Formula & Method & Remark & Result \\
\hline
I-42d CdSnP2(110) on P-4m2 InGaP2(112) [zincblende (110)], fit 3 & r2SCAN+rVV10 with dielectric-dependent hybrid r2SCAN band edges & not checked against measurements & valence offset (film less substrate) 0.07 eV; conduction offset (film less substrate) -0.54 eV \\
InP(110)/AlInAs$_2$(100) [zincblende (110)] stack & r2SCAN+rVV10 & not checked against measurements & valence offset (film less substrate) -0.24 eV; conduction offset (film less substrate) -0.32 eV \\
La$_2$O$_2$Se(0001)/SrWO$_4$(101) stack & r2SCAN+rVV10 with HSE06 band edges & - & valence offset (film less substrate) 2.80 eV; conduction offset (film less substrate) 0.12 eV \\
P63/mmc MnTe(11-20) on P63mc CdSe(10-10) & r2SCAN+rVV10 with HSE06 band edges & - & valence offset (film less substrate) 1.24 eV; conduction offset (film less substrate) 0.85 eV \\
F-43m CdS(110) on F-43m GaAs(110) & r2SCAN+rVV10 with HSE06 band edges & - & valence offset (film less substrate) -1.43 eV \\
SiO$_2$(101) [P4$_3$2$_1$2]/ZrMo$_2$O$_8$(001) stack & r2SCAN+rVV10 with HSE06 band edges & - & valence offset (film less substrate) -0.06 eV; conduction offset (film less substrate) 3.20 eV \\
MgGeAs$_2$(110)/AlGaAs$_2$(112) [zincblende (110)] stack, fit 2 & r2SCAN+rVV10 with dielectric-dependent hybrid r2SCAN band edges & not checked against measurements & valence offset (film less substrate) -0.06 eV; conduction offset (film less substrate) -0.23 eV \\
Bi$_2$Se$_3$(0001)/CaSO$_4$(100) stack & r2SCAN+rVV10 with HSE06 band edges & - & valence offset (film less substrate) 2.89 eV \\
InP(110)/AgInS$_2$(110) stack, fit 2 & r2SCAN+rVV10 with dielectric-dependent hybrid r2SCAN band edges & not checked against measurements & valence offset (film less substrate) 0.54 eV; conduction offset (film less substrate) 0.32 eV \\
P2/c Lu2WO6(100) on I-42d ZnGeP2(100) & r2SCAN+rVV10 with HSE06 band edges & - & valence offset (film less substrate) -3.17 eV; conduction offset (film less substrate) -0.29 eV \\
P-4m2 Ga2AsP(100) [zincblende (110)] on R-3m La2GeI2(0001) & r2SCAN+rVV10 with HSE06 band edges & - & valence offset (film less substrate) -0.04 eV; conduction offset (film less substrate) 1.09 eV \\
I4/mmm K2HgO2(101) on Ia-3 Gd2O3(110) & r2SCAN+rVV10 with HSE06 band edges & 4f levels left out & valence offset (film less substrate) -0.47 eV; conduction offset (film less substrate) -2.58 eV \\